Simulation summary

The etch step (*Ge)(*Si)GeCl2 + Cl2(g) → (*Si)GeCl3 + *GeCl (Cl2 breaking the Ge-Ge back bond; once the site has reacted with 1 Cl2) on Si0.5Ge0.5(100)-(2×1), with one Cl on each dimer atom (at the Ge that starts bonded to Cl at 2.18, Cl at 2.27, Si at 2.44 and Ge at 2.52 Å, whose 2.52 Å bond breaks, 1.22 nm² cell) was studied in transition-state theory on RPBE//r2SCAN+rVV10 (remark: r2SCAN+rVV10 missed its lab check on barriers; a lower path may exist; includes the strain of a crowded layer; one random arrangement of the alloy), where its log10 of the reaction rate per free site in s⁻¹ from the gas phase at 1 Torr and 25 °C equals -20.5, its log10 of the reaction rate per free site in s⁻¹ from the gas phase at 1 Torr and 250 °C equals -10.6 and its log10 of the reaction rate per free site in s⁻¹ from the gas phase at 1 Torr and 600 °C equals -5.2.
Within transition-state theory on rev-vdW-DF2//r2SCAN+rVV10, the etch step (*O)Si(CH3)3 + HBr(g) → (*O)SiBr(CH3)2 + CH4(g) (HBr replacing CH3) on α-cristobalite SiO2(101) surface with 2.4 trimethylsiloxy groups/nm² and 2.4 OH/nm² (periodic surface cell, 1.63 nm² in area) (remark: r2SCAN+rVV10 missed its lab check on barriers) is found to have a log10 of the reaction rate per free site (s⁻¹) from the gas at 1 Torr and 25 °C of -16.4, a log10 of the reaction rate per free site (s⁻¹) from the gas at 1 Torr and 250 °C of -8.3, a log10 of the reaction rate per free site (s⁻¹) from the gas at 1 Torr and 600 °C of -3.9, a log10 of the unimolecular rate constant in s⁻¹ at 25 °C, adsorbed state to transition state of -10.3, a log10 of the unimolecular rate constant in s⁻¹ at 250 °C, adsorbed state to transition state of -0.5 and a log10 of the unimolecular rate constant in s⁻¹ at 600 °C, adsorbed state to transition state of 4.7.
Within transition-state theory on RPBE//r2SCAN+rVV10, the reaction Si2H6(g) → Si2H5* + H* (dissociative adsorption) at the two atoms of one dimer (bare Si and bare Si) on clean Si(001)-2×1, strained by −1.5% in its plane (2.29 nm² cell) (remark: r2SCAN+rVV10 missed its lab check on barriers) is found to have a log10 of the reaction rate per free site in s⁻¹ from the gas at 1 Torr and 400 °C of -2.0, a log10 of the reaction rate per free site in s⁻¹ from the gas at 1 Torr and 600 °C of -1.2, a log10 of the reaction rate per free site in s⁻¹ from the gas at 1 Torr and 800 °C of -0.7 and a log10 of the reaction rate per free site in s⁻¹ from the gas at 1 Torr and 1000 °C of -0.4.
Within transition-state theory on RPBE//r2SCAN+rVV10, the etch step (*Ge)2GeF2 + HCl(g) → (*Ge)GeClF2 + *GeH (HCl breaking the Ge-Ge back bond; once the site has reacted with 1 HF) on hydrogen-passivated Ge(100)-2×1 surface with one hydrogen atom on each dimer atom (simulation box with 1.28 nm² in-plane area) (remark: r2SCAN+rVV10 missed its lab check on barriers) is found to have a log10 of the reaction rate per free site in s⁻¹ from the gas phase at 1 Torr and 25 °C of -27.9, a log10 of the reaction rate per free site in s⁻¹ from the gas phase at 1 Torr and 250 °C of -14.6 and a log10 of the reaction rate per free site in s⁻¹ from the gas phase at 1 Torr and 600 °C of -7.4.